| compound | space group | functional | optical absorption per unit volume of a small spherical particle in water between 400 and 700 nm [μm²/μm³] | optical absorption per unit volume of a small spherical particle in water between 700 and 1350 nm [μm²/μm³] |
|---|---|---|---|---|
| AuRhTaTi | P4mm | DFT (r2SCAN) | 10 | 4.3 |